Crystal; Symmetry; Case; Functional; Remark; Result
CaGaN; No. 129; -; DFT (r2SCAN); doubtful; density of states within about 0.4 eV of the Fermi level 0.134 states/eV per atom
Co2NiSi6; No. 164; neutral missing Si atom (next to 1 Co and 3 Ni), 36-atom cell; DFT-LDA; -; density of states within about 0.4 eV of the Fermi level 0.309 states/eV per atom
In2Al2N3P; No. 25; Pb substituting for Al (next to 2 N), 1 in 8; DFT (r2SCAN); -; density of states within about 0.4 eV of the Fermi level 0.153 states/eV per atom
Ag4B3C; No. 187; -; DFT (r2SCAN); -; density of states within about 0.4 eV of the Fermi level 0.230 states/eV per atom
Hf3CN2; No. 10; -; DFT (PBEsol); -; density of states within about 0.4 eV of the Fermi level 0.253 states/eV per atom
W2MoGeSi5; No. 8; neutral missing Si atom (next to 3 Ge, 1 Mo, 2 Si and 4 W), 27-atom cell; DFT (r2SCAN); -; density of states within about 0.4 eV of the Fermi level 0.356 states/eV per atom
HfTiN2; No. 123; Zr substituting for Ti, 25% Zr; RPBE; -; density of states within about 0.4 eV of the Fermi level 0.401 states/eV per atom
SnSi7C6Ge2; No. 6; -; r2SCAN+rVV10; -; density of states within about 0.4 eV of the Fermi level 0.104 states/eV per atom
HfTi3Si4; No. 6; -; DFT (PBEsol); -; density of states within about 0.4 eV of the Fermi level 0.378 states/eV per atom
D88 pentatitanium trisilicide; -; neutral native Ti interstitial, 32-atom cell; DFT (r2SCAN); -; density of states within about 0.4 eV of the Fermi level 0.698 states/eV per atom
TiPtSe4; No. 164; -; LDA (VWN); -; density of states within about 0.4 eV of the Fermi level 0.320 states/eV per atom
VMn2Al; Fm-3m; Ni substituting for Al, 25% Ni; DFT (PBEsol); doubtful; "density of states within about 0.4 eV of the Fermi level 0.776 states/eV per atom; spin polarisation near the Fermi level -50.84 %; net spin moment of the cell 10.65 μB; largest spin moment on one atom 1.588 μB"